Calculated properties

Calculations on a Ga2S3 monolayer (α-In2Se3 prototype) (in a form with both metals fourfold, on its own relaxed lattice) with r²SCAN (remark: not checked against measurements) yield an energy relative to the polar form of 62.06 meV per 5-atom cell.
Calculations on a substrate-free HfO2 film with a thickness of 6 cation layers, cut parallel to the (001) plane of the polar Pca21 crystal (c as the polar axis, per 1×2 cell of area 52 Å²: 1 Be replacing Hf in the innermost layers, 1 O missing, negative surface decorated with 2 H⁺ and positive surface with as many OH⁻) with one-shot HSE06 on r2SCAN+rVV10 orbitals and geometries (remark: not checked against measurements; includes a rearrangement of a face) yield a solution energy (taking up wurtzite BeO and giving off monoclinic HfO2) of 1.081 eV per Be.
With HSE06-D3(BJ)//r2SCAN+rVV10 with a ωB97M-V cluster correction, we obtain for the etch step (*C)3Si• + Cl2(g) → (*C)3SiCl + Cl(g) (the dangling bond taking Cl from Cl2) on 4H-SiC(0001) slab whose top-layer Si atoms are each capped with a single H (cell area 0.98 nm²) (remark: r2SCAN+rVV10 missed its lab check on barriers; its electronic state is in doubt; no saddle was found; on the hexagonally stacked one of this polytype's two terraces; semilocal DFT tends to lower or remove radicals' barriers) an overall barrier (largest rise from any state to a later one, desorption included) of 0.16 eV.
With HSE06 on r2SCAN geometries, we obtain for CdTe (F-43m) with Sb on 3.12% of the Te sites (4.5×10²⁰ cm⁻³) (periodic array of neutral dopants, at the undoped r2SCAN+rVV10 lattice, no spin-orbit coupling) (remark: not checked against measurements) a Fermi level below the valence band edge (undoped host with as many holes in jellium) of 0.133 eV.
Calculations on the reaction Zr-O + H2S → Zr-SH + H-O of one molecule with one Zr-O bond in amorphous phase of ZrO2 (one representative bond, d(Zr–O) = 2.18 Å, forming ∠Zr–O–Zr = 102° and 103°, attacked Zr bound to 7 O, leaving O to 3 Zr) with transition-state theory on r2SCAN+rVV10 (remark: not checked against measurements; a learned potential made the glass; other bonds change too; the attacked bond doesn't fully break; a higher saddle may lie on the way; no tunnelling or back reaction) yield a log10 of the prefactor in s⁻¹ (including the zero-point term, 25 °C) of 14.0, a log10 of the prefactor in s⁻¹ (including the zero-point term, 400 °C) of 13.4 and a log10 of the prefactor in s⁻¹ (including the zero-point term, 900 °C) of 13.3.
Calculations on the gas-phase protolysis Pt(CH3)2(cod) + HBr → Pt(CH3)(cod)Br + CH4 (cod: 1,5-cyclooctadiene) with PBE0-D3(BJ)//ωB97X-D3(BJ) (remark: the same calculation in ωB97M-V missed its lab check on activation energies) yield an activation enthalpy at 298 K (from separated reactants, singlet path) of 14.2 kJ/mol.
With r2SCAN ΔSCF, we obtain for an O atom (neighbours Zn at 1.84 Å (which has 4 O), Ga at 1.96 Å (4 O), In at 2.11 Å (5 O), Zn at 2.16 Å (5 O); 2.35 Å from the defect) at interstitial H (charge -1; as H on metal; nearest metals Ga at 1.8 Å, In at 2.1 Å, Ga at 2.5 Å, Zn at 2.6 Å and Ga at 2.6 Å) in amorphous In-Ga-Zn oxide (In:Ga:Zn = 1:3:2) (remark: not checked against measurements; a learned potential made the glass; usually not the lowest form at this charge; without the cell's charged background, about 0.2 eV higher per unit of positive charge) a core-level O 1s binding-energy shift (relative to its element's mean in the defect-free film) of -0.69 eV.
With HSE06 + one-dimensional multiphonon theory, we obtain for a Mo dopant on an Al site (Mo(Al)) in alpha-Al2O3 in No. 167 (N↑ − N↓ equivalent to 0 μB at q = -3 and 1 μB at q = -4, higher-lying local minimum at q = -3) (remark: a lower electronic state was found; an unsure charge correction; the repulsion is overstated; depends on where the coupling is taken; such values missed their lab check badly, and real capture can be far faster) a direct multiphonon capture cross-section at 300 K (electron capture at charge -3) of 1.1e-21 cm², a direct multiphonon capture cross-section at 150 K (electron capture at charge -3) of 2.7e-23 cm², a direct multiphonon capture cross-section at 450 K (electron capture at charge -3) of 6.9e-21 cm², a direct multiphonon capture coefficient at 300 K (electron capture at charge -3) of 2e-14 cm³/s and an activation energy of the capture cross-section near 300 K (electron capture at charge -3) of 0.12 eV.
Calculations on a La dopant on a Mg site (La(Mg)) in magnesium zinc selenide (MgZnSe2) in No. 115 (ordered alloy) with DD-RSH-CAM + a hydrogenic model with r2SCAN's band mass (remark: less sure for a partly filled d or f shell; this method missed its lab check) yield a transition level above valence band (+1/0) of 3.71 eV and a transition level below conduction band (+1/0) of 0.04 eV.
With r2SCAN ΔSCF on r2SCAN+rVV10 geometries, we obtain for a C atom (bonded to 3 H and Si; C-Si 1.84 Å; one of 2 alike) of intact adsorbed SiMe3(NMe2) on bare β-Si3N4(10-10) (coverage 0.76 per nm²) (remark: not checked against measurements; a bond of the surface opens) a core-level C 1s binding-energy shift (relative to C bonded to 3 H and Si in gaseous SiMe3(NMe2)) of 0.27 eV, an initial-state part of the C 1s shift (relative to C bonded to 3 H and Si in gaseous SiMe3(NMe2)) of 1.31 eV and a final-state (screening) part of the C 1s shift (relative to C bonded to 3 H and Si in gaseous SiMe3(NMe2)) of -1.04 eV.
Calculations on gaseous AlMe2(SiMe3) (name: dimethyl(trimethylsilyl)aluminium) with G0W0@ωB97X-D3(BJ)//ωB97X-D3(BJ) (remark: not checked against measurements) yield a binding energy of occupied level 2 (counted from the highest, with levels of like energy grouped) of 10.0 eV, a binding energy of occupied level 3 (counted from the highest, with levels of like energy grouped) of 10.8 eV, a binding energy of occupied level 4 (counted from the highest, with levels of like energy grouped) of 12.6 eV, a binding energy of occupied level 5 (counted from the highest, with levels of like energy grouped) of 13.5 eV, a binding energy of occupied level 6 (counted from the highest, with levels of like energy grouped) of 13.8 eV and a binding energy of occupied level 7 (counted from the highest, with levels of like energy grouped) of 14.2 eV.
With HSE06, we obtain for an In vacancy near the interface of Al2O3 on In0.5Ga0.5As(110) (7.0 Å into the In0.5Ga0.5As from interface 2, the lower (110) face of In0.5Ga0.5As against Al2O3, at a site bonded to 4 As) (remark: one site in one model; a metastable level; the defect moves or rebonds away from this site; this method missed its lab check; includes rebonding) a vertical level above valence band of In0.5Ga0.5As (charge +3 to +2) of 0.74 eV, a relaxation energy after the vertical transition (charge +3 to +2) of 0.38 eV, a vertical level above valence band of In0.5Ga0.5As (charge +2 to +3) of -0.25 eV, a relaxation energy after the vertical transition (charge +2 to +3) of 0.61 eV and a mass-weighted displacement ΔQ between the charge states (+3/+2) of 30.7 amu^½ Å.
Calculations on a gallium vacancy near the interface of Al2SiO5 with the (0001) surface of GaN (6.1-Å depth in GaN relative to interface 1, (0001) (Ga-polar) GaN face adjoining Al2SiO5, bonded to 4 N atoms) with HSE06 (remark: one site in one model; the defect moves or rebonds away from this site; not converged with the cell's size; a broken-symmetry spin state; this method missed its lab check) yield an effective correlation energy U (charge +2) of 0.69 eV.
With rev-vdW-DF2, we obtain for atomic Cl adsorbed on Si-terminated NiSi2(111) precovered with 7.8 H per nm² (1.15 nm² cell) (remark: this method missed its lab check on clean surfaces) an adsorption energy (negative if bound) of -3.12 eV and a change in adsorption energy from the clean surface (positive if weaker) of 0.45 eV.
Calculations on interstitial F at the P core of the 30° Shockley partial in AlP in F-43m (Burgers vector 1/6⟨112⟩, line along ⟨110⟩, glide plane (111), core structure: glide set, with its core atoms paired along the line, one defect per 15.5 Å of line) with dielectric-dependent r2SCAN hybrid on r2SCAN geometries (remark: the same calculation in r2SCAN missed its lab check in Si; includes the potential of a charged line, which depends on the cell) yield a binding energy to the dislocation (positive if they attract, charge -1) of 1.39 eV.
Calculations on the complex formed by a C dopant on an O site and H in an interstitial position (C(O)–H(i)) in hafnium oxide (HfO2) in No. 29 (charge 0, spin 1/2, on the O site with 3 Hf at a mean 2.10 Å, about C1 symmetry, nucleus: H with 1 C at 1.10 Å and 3 Hf at 2.41 to 2.55 Å, part of the defect, 1.1 Å from the atom with the most spin) with PBEsol on HSE06 geometries (remark: this charge is never the stable one; the electron may be partly the host's own) yield an isotropic ¹H hyperfine coupling a of -11.6 MHz, an axial ¹H hyperfine coupling b (A∥ = a + 2b) of -14.5 MHz and a net spin on the atom (in its Voronoi cell) of 0.054 electrons.
Calculations on a regular O atom (as a self-trapping site) near the interface of amorphous HfO2 on amorphous SiO2 (4.6 Å deep in the a-HfO2 layer measured from interface 2, bonded to 2 Hf) with HSE06 (remark: one site in one model; the defect moves or rebonds away from this site) yield a net spin moment (charge state +3) of 1 μB and a largest Hirshfeld spin of one atom, on O (charge state +3) of 0.49 μB.
With rev-vdW-DF2, we obtain for the band of the C-H stretch of CH3 bonded to N (the lower in wavenumber of 2 such; one mode per cell) at the reacting site after the step SiMe3(NMe2) → SiMe3* + NMe2* on θ_O = 0.5 ML on W(110), threefold hollow sites, (2×1) (1.1 nm² surface cell) (remark: not checked against measurements; the product may have lower forms) an infrared intensity (per cell, field normal to the surface) of 4.2 km/mol.
Calculations on a free-standing (01-11) film of 6 cation layers cut from hexagonal (P-3m1) La2O3 (1 × (3 oxygen replaced by 2 nitrogen) on each side per 55 Å² cell, 2×1 in-plane supercell, Miller indices from a 3.9×3.9×6.1 Å cell) with r2SCAN+rVV10 (remark: not checked against measurements; the k-mesh can miss a band edge) yield an electron affinity (from the bulk band edge, mean of both faces) of 0.22 eV.
With r2SCAN on r2SCAN+rVV10 geometries, we obtain for a free-standing Hf0.5Zr0.5O2 slab (parent phase: tetragonal P42/nmc, orientation: (101), cation layers: 6) (indexed on a 3.6 × 3.6 × 5.2 Å cell, Hf and Zr in alternate planes, bare, doped with 1 Ta for Hf and 1 N for O per 45 Å² cell, dopants in the second cation layer) (remark: not checked against measurements; the doped film is only metastable) a solution energy (taking up monoclinic TaON and giving off monoclinic HfO2) of 0.152 eV per Ta and a change on doping in the vacuum-level step (face near the dopants minus far face) of -1.11 eV.
Calculations on the gas-phase ligand exchange Ni(Me-amd)2 + SiH2Cl2 → Ni(Me-amd)Cl + SiH2ClN(C(CH3)(NCH3))(CH3) (Me-amd: N,N'-dimethylacetamidinate) with PW6B95-D3(BJ)//ωB97X-D3(BJ) (remark: not checked against measurements) yield a transition-state enthalpy at 298 K (relative to the separated reactants, triplet path, step 2 of 2) of -12.0 kJ/mol.
Calculations on the reaction Ti(cyclo[CCHCHCHCH])Cl3* → TiCl3* + cyclo[CCHCHCHCH]* on Si-terminated C49-TiSi2(021) (axes a < c < b) with optB88-vdW//rev-vdW-DF2 (remark: the same calculation in rev-vdW-DF2 missed its lab check; the saddle has no imaginary mode on a rigid slab; a much lower path may exist; DFT didn't follow the whole path) yield an activation barrier from the adsorbed reactant of 1.18 eV.
With LAK on r2SCAN geometries, we obtain for an In atom (bonded to 4 O; to 6 O without the defect; 2.66 Å from the defect) at an O vacancy with two H 4.3 Å away (charge 0; as two H on metals; the missing O was bonded to 4 In; the metals nearest to the vacant site are In at 2.2 Å, In at 2.7 Å, In at 2.7 Å, In at 2.9 Å and Zn at 3.0 Å) in a-InZnO (In:Zn = 1:2) (remark: such values missed their lab check, which had only other elements; a learned potential made the glass; includes a lasting rearrangement of the glass) a quadrupole coupling C_Q of ¹¹⁵In of 223 MHz.
Calculations on the reaction Si3H8* → SiH3SiH2* + SiH3* on Ru/Si-terminated CsCl-type RuSi(110) precovered with 2.1 tmm per nm² (0.97 nm² cell, tmm: trimethylenemethane) with RPBE//rev-vdW-DF2 (remark: the barrier may be far too high, as the path may not begin at the reactant's lowest pose; the layer rearranges into a higher form than its reference, and a lower one may exist; the clean surface was searched harder than the layer) yield an energy of the transition state less that on the clean surface, both relative to the gas of 1.28 eV.